Calculated properties

Within PBEsol on r2SCAN geometries, In substituting for Zn at the I2 intrinsic stacking fault on (0001) in O1 Zn1 (space group P6_3mc, no. 186) (net charge +1 e) (remark: not checked against measurements) is found to have a dopant segregation energy at the site closest to the fault plane, taken from the side of the polar fault with the lower dopant energy, negative values meaning segregation is favored of 0.117 eV and a minimum segregation energy over sites near the planar fault, for the side of the polar fault on which the defect has the lower energy, negative if bound to the fault of 0.008 eV. C in place of one N atom 0.8 Å below the N-terminated ε-TaN(10-11) surface was studied in BEEF-vdW on rescaled rev-vdW-DF2 geometries (remark: the same calculation in rev-vdW-DF2 missed its lab check on pure metals; reference state: run without spin, though it may be magnetic), where its segregation energy relative to the equivalent site 4.8 Å below the surface (negative if this site is favored) equals 0.37 eV. As on W's site at the top of the slip by 1/2[11-1] on (112) in W (space group Im-3m) was studied in r2SCAN (remark: not checked against measurements), where its segregation energy at the site closest to the fault plane (negative = bound) equals -1.661 eV. Within r2SCAN (VASP), helium interstitial at an intrinsic-type stacking fault with (111) fault plane in Al1 N1 (space group F-43m, no. 216) (net charge 0 e) (remark: not checked against measurements) is found to have a segregation energy at the lowest-energy site in the fault (negative = bound) of -0.317 eV.